Simulation summary

* wurtzite GaN with 16.7% Sr and 16.7% Sn on the cation sublattice, zero stress, single Ga32Sr8Sn8N48 SQS, monodomain state: DFT (LDA) (remark: not checked against measurements; the gap is narrow, which makes responses unsure; linear only in small strains) piezoelectric constant e31 -0.59 C/m², piezoelectric constant e15 -0.35 C/m², piezoelectric constant e31,f of a clamped film -0.85 C/m²
* wurtzite GaN with 25% Ca and 12.5% Nb on the cation sublattice, zero stress, single Ga30Ca12Nb6N48 SQS, monodomain state: DFT (PBEsol) (remark: not checked against measurements) piezoelectric constant e31 -0.66 C/m², piezoelectric constant e15 -0.36 C/m², piezoelectric constant e31,f of a clamped film -0.90 C/m²